Calculated properties

## monoclinic hafnium oxide (space group P2_1/c), Sn_Hf–Lu_Hf pair, charge 0, spin 1/2, about C1 symmetry, nucleus: O with 3 Hf at 2.05 to 2.13 Å, 2.76 Å from the atom with the most spin
r2SCAN on HSE06 geometries results
remark: in a test radical the isotropic part was over 25% off the all-electron value
isotropic ¹⁷O HFCC: -4.42 MHz
A_dip(¹⁷O) (A∥ = A_iso + 2A_dip): -5.14 MHz

## cubic indium phosphide (space group F-43m), point defect Al_i, charge +2, 1 unpaired electron, no free-carrier scattering, 1e20 defects/cm³
r2SCAN + T-matrix and Boltzmann transport results
remark: this method missed its lab check on dopants that give free carriers; the defect's scattering is probably a little low; leaves out scattering by the defect's spin or reorientation
average rate of phonon scattering by defects at 0.5 THz: 0.015 ns⁻¹
average rate of phonon scattering by defects at 1 THz: 0.70 ns⁻¹
average rate of phonon scattering by defects at 1.5 THz: 23 ns⁻¹
average rate of phonon scattering by defects at 2 THz: 74 ns⁻¹
average rate of phonon scattering by defects at 3 THz: 89 ns⁻¹

## hexagonal hafnium diboride (space group P6/mmm), one O atom captured by the Hf monovacancy, O next to 1 B
r2SCAN results
energy quantum of the softest of the three localised oxygen vibrations with the host held fixed: 57 meV
O vibrational energy ħω (middle of three modes, frozen host lattice): 58 meV
highest of the three localised-mode energies of oxygen (frozen host): 83 meV

## V_O–H complex near the a-HfO2/1L-WS2 interface, 1.1 Å into the amorphous HfO2 from interface 1
HSE06+D3(BJ) results
remark: one site in one model; the passivant doesn't stay bonded at the defect; includes a wider rearrangement of the stack; this method missed its lab check
(+3/+1) charge transition level above the VBM of monolayer WS2: 1.94 eV

## O on C's site with added H near the interface of nitrided SiO2 on the polar faces of 4H-SiC, 3.3 Å into the 4H-SiC from interface 1, the Si face, (0001), of 4H-SiC against nitrided SiO2
r2SCAN results
remark: one site in one model; not checked against measurements
Eb (positive = bound) vs. H_i at 4.9 Å depth in 4H-SiC, EF = E_VBM of 4H-SiC: -0.43 eV
binding energy (positive if bound) relative to interstitial H 4.9 Å into the 4H-SiC, Fermi level at mid-gap of 4H-SiC: 2.17 eV
H trapping energy relative to the H interstitial 4.9 Å into 4H-SiC (positive = bound), EF = EC of 4H-SiC: 0.82 eV

## the aqueous cleavage of the Ge-O bond of Ge(OH)3-OGe(OH)3 (a cluster model of GeO2) by HF2⁻ with NH4⁺, 3 further explicit waters, etchant at 1 mol/L, its parts already together, associative path
PBE0-D3(BJ)/SMD//B3LYP-D4 results
remark: this method missed its lab check
Δ‡G at 25 °C (greatest increase from the reactants or any preceding local minimum): 25.4 kJ mol⁻¹
log10 of the Eyring rate constant per bond (s⁻¹) at 25 °C and 1 M preassociated etchant: 8.3

## beta-silicon nitride, Si_N–B_Si pair, charge +1, spin 1/2, on the N site with 3 Si at a mean 1.73 Å, about C1 symmetry, nucleus: Si with 4 N at 1.72 to 1.75 Å, 4.04 Å from the atom with the most spin
HSE06 results
remark: the isotropic part lacks core polarization
²⁹Si Fermi contact term: -19.9 MHz
²⁹Si dipolar hyperfine coupling T (A∥ = a_iso + 2T): -2.08 MHz

## p(2×2) asymmetric-dimer reconstruction of clean Ge(100), N atom (in C6H18HfN3; bonded to 2 C and Hf) of the adsorbed product of the step Hf(NMe2)3* → Hf(NMe2)2* + NMe2* (earlier: Hf(NMe2)4 dissociates at its bond to NMe2), coverage 0.78 per nm²
PBEsol ΔSCF on r2SCAN+rVV10 geometries results
remark: its lab check passed, but had no case like this; the product may have lower forms; less sure, as electrons probably drifted into a level that the hole pulls down
EB(N 1s) (adsorbate-free surface E_vac = 0, calibrated to one experimental line): 403.55 eV

## cleavage of CNH* into CN* + H* on a D0₂₃ ZrAl3(110) slab terminated by Al
harmonic transition-state theory on rev-vdW-DF2 results
remark: this method missed its lab check on barriers
log10 of the forward rate constant in s⁻¹ at 200 °C: 5.3
log10 of the forward rate constant in s⁻¹ at 300 °C: 6.8
log10 of the forward rate constant in s⁻¹ at 400 °C: 7.9
log10 kb (s⁻¹ per site, unit coverages) at 300 °C: 2.1

## GaN(10-10) with one NH2 on each surface Ga atom and one H on each surface N atom, O atom (in C5H7O2, which has no bond to the surface; bonded to C; accepting 3 H bonds from N; one of 2 alike) of reacted acetylacetone (enol) (split into C5H7O2 (with no bond to the surface) and H (on N)), coverage 1.01 per nm²
r2SCAN ΔSCF on r2SCAN+rVV10 geometries results
remark: its lab check passed, but had no case like this; other products may be lower
EB(O 1s) (adsorbate-free surface E_vac = 0, calibrated to one experimental line): 534.92 eV

## Ru substituting for Al at the Σ9 (221)[1-10] symmetric tilt grain boundary in CsCl-type NiAl, one solute atom per 0.74 nm²
r2SCAN results
remark: not checked against measurements; the cut leaves faces that lie above the crystal's plain ones
Rice-Wang change in work of separation per solute atom, solute at its most stable site on either fracture surface (negative if embrittling): 0.18 eV
ΔW_sep (solute at its lowest-energy fracture-surface site): 0.04 J/m2
FS segregation energy of the solute from a substitutional site in bulk NiAl, minimum-energy site on either fracture surface (negative = bound): -0.79 eV

## tetragonal Ti2CN (space group I4_1/amd), point defect B_i, most stable site, B next to 1 N and 2 C and 1 Ti
r2SCAN results
remark: rough, from a coarse k-mesh
defect relaxation volume: 8.5 Å3